Task: estimate the GGA-PBEsol result for ordered SrNa2Se1.5S0.5 in Cm.
Answer: mean distance from S to its 7 nearest neighbours 2.928 Å and mean distance from Se to its 7 nearest neighbours 2.985 Å